formula & system & theory & remark & barrier height measured from the adsorbed state [eV] & transition-state energy relative to the separated reactants [eV] & reverse activation barrier, E$_{a}$,rev [eV] & E$_{a}$,overall (largest rise from any state to a later one) [eV] \\
\hline
amorphous SiO2 with 1.4 free OH per nm² & ligand transfer O* + CCl4 → O-CCl3* + Cl*, which hands Cl to a top Si atom (originally bonded to 4 O), 1.45 nm² cell & HSE06-D3(BJ)//r²SCAN+rVV10 & not checked against measurements; one patch of a glass that a learned potential made; the saddle may be that of another motion; the site is in a strained three-membered ring; the surface is metastable, as it has a lower form & 2.48 & 1.86 & 3.64 & 2.48 \\